First-principles data

Crystal  Case  Functional  Remark  Mean Born effective charge of In along a [e]  Mean Born effective charge of In along b [e]  Mean Born effective charge of In along c [e]  Mean Born effective charge of O along a [e]  Mean Born effective charge of O along b [e]  Mean Born effective charge of O along c [e]
BaTiO3 in the perovskite structure with 1 In and 1 F substituting for Ti and O, respectively, per 8 f.u.  lowest-energy configuration found, zero stress, space group P1, pseudocubic axes with a ≤ b ≤ c  PBEsol on r2SCAN+rVV10 geometries  not checked against measurements  4.19  4.23  4.23  -2.94  -2.86  -2.74